Q: What does r2SCAN give for a Zn atom (bonded to 4 O; 3.33 Å from the defect) at interstitial H (charge +1; as a hydroxyl; nearest metals Zn at 2.3 Å, Zn at 2.3 Å, Zn at 2.5 Å, Zn at 2.6 Å and Zn at 2.6 Å) in amorphous gallium-zinc oxide (1:5 Ga:Zn) (remark: such values missed their lab check; a learned potential made the glass)?
A: The quadrupole coupling C_Q of ⁶⁷Zn is 23.8 MHz and the field-gradient asymmetry η is 0.66.

Task: estimate the LAK on r²SCAN geometries result for an O atom (bonded to 2 In and 1 Zn; 3.43 Å from the defect) at an O vacancy holding two H (charge +2; as one H on metal and a hydroxyl; the missing O was bonded to 1 In and 2 Ga; nearest metals Ga at 1.9 Å, Ga at 2.2 Å, In at 2.8 Å, In at 3.4 Å and In at 3.5 Å) in amorphous multicomponent oxide with In, Ga and Zn cations in a mole ratio of 3:1:1 (remark: such values missed their lab check; a learned potential made the glass).
Answer: quadrupole coupling C_Q of ¹⁷O 4.63 MHz

Q: What does r2SCAN give for a free-standing [2$\bar{1}$$\bar{1}$0] nanowire (d = 0.98 nm) of trigonal Pd-Al compound Pd$_{2}$Al$_{3}$ in P$\bar{3}$m1 (Al$_{12}$Pd$_{8}$ per period, 20 atoms in total)?
A: The density of states at the Fermi level is 0.322 states/(eV atom).

Q: What does r²SCAN+rVV10 give for interstitial Mo (Mo$_\text{i}$) in rhombohedral bismuth selenide in R$\bar{3}$m (remark: the spin is unsure; a lower state may be missing)?
A: The unpaired electrons (charge +3) is 3 and the local moment on the Mo atom (charge +3, in its PAW sphere) is 2.39 μB.